KLiPO₃F·H₂O [P2₁/c] was studied in r2SCAN, where its vibrational free energy (50 K) equals 126 meV/atom, its vibrational free energy (100 K) equals 124 meV/atom, its vibrational free energy (200 K) equals 115 meV/atom, its vibrational free energy (298 K) equals 99 meV/atom, its vibrational free energy (600 K) equals 22 meV/atom and its vibrational free energy (1000 K) equals -129 meV/atom. Ca3PtO6 [R-3] (at 600 K) was studied in r2SCAN, where its frequency below which heat is carried (50%) equals 57 cm-1 and its frequency below which heat is carried (90%) equals 144 cm-1. Within PBEsol, the Fe-Pd compound FePd₈ [I4/mmm] is found to have a resistivity at 300 K (a) of 6.3 μΩ cm and a resistivity at 300 K (c) of 5.7 μΩ cm. Within r2SCAN, Pt₅AgSi (platinum silver silicide) [P4/mmm] is found to have a plasma energy (a) of 6.1 eV and a plasma energy (c) of 5.9 eV.